Simulation summary

When CN₄Ti₂W₃ in P3m1 is calculated with MS2, the density of states within about 0.2 eV of the Fermi level is 0.395 states/eV per atom.
We ran DFT (PBEsol) on GePb₅Sn₂ in P3m1 (-1.5% [0001] uniaxial strain) and found that its lattice constant a is 4.726 Å, its lattice constant c is 30.48 Å, its density is 7.583 g/cm³, its mean distance to the nearest neighbour is 2.841 Å, its shortest distance from Ge to its first shell of neighbours is 2.741 Å and its longest distance from Ge to its first shell of neighbours is 2.810 Å.
When HfZr3TiN5 in Cm (+2.4% uniaxial strain along [001]) is calculated with PET-MAD-S 1.6 (machine-learned potential), the volume is 11.7 Å³/atom.
When CrN₂Ta in P3m1 is calculated with DFT-LDA, the calculated band gap is 0.00 eV.